Computed values

crystal, symmetry, case, theory, remark, electron effective mass [m0], expt.
YAl2N3 (yttrium aluminum nitride), "Amm2, No. 38", -, DFT-r2SCAN, -, 0.23, -
BaYLiS3 (barium yttrium lithium sulfide), "P21/m, No. 11", -, AM05, -, 0.47, -
MgZnO2 (magnesium zinc oxide), "P3m1, No. 156", "+3% strain along [11-20], no Poisson relaxation", rSCAN, -, 0.27, -
Ag2SbInTe4, "C2, No. 5", -, DFT-HSE06, doubtful, 0.33, -
MgZn3TeSe3, "Cm, No. 8", -, DFT-PBEsol, -, 0.11, -
S2As2O9, "P21/c, No. 14", -, HSE12, -, 1.41, -
CaPbTl2Se2I2, "R3m, No. 160", -, DFT (LDA), -, 0.56, -
Pb3HgTe4 (lead mercury telluride), "C2/c, No. 15", "ordering with P1 symmetry, 42% of pairs unlike", DFT-r2SCAN, -, 0.19, -
C4H4Br2, P-1, -, DFT (LDA), -, 1.60, -
Sr2YBiO2Te3, Cm, "+2.4% biaxial strain in the (001) plane, other dimensions held", DFT-PBEsol, doubtful, 0.70, -
InGa6As7 (indium gallium arsenide), "R3m, No. 160", -, DFT-r2SCAN, -, 0.04, -
KScBi2O6 (potassium scandium bismuth oxide), "R3, No. 146", -, WC, -, 0.44, -
germanium-III, -, +1% biaxial strain parallel to (001), DFT-r2SCAN, -, 0.09, unstrained Ge (Fd-3m): electron mass 1.64 m_e (heavy electrons (larger of two masses))
Hg3STe2, P1, -, DFT-r2SCAN, -, 0.55, -
calcium arsenide (Ca3As2), "P63/mmc, No. 194", -, DFT (LDA), -, 0.21, -
Ba3MgTa2O9, P-3m1, at 9 GPa, DFT-PBEsol, -, 0.63, -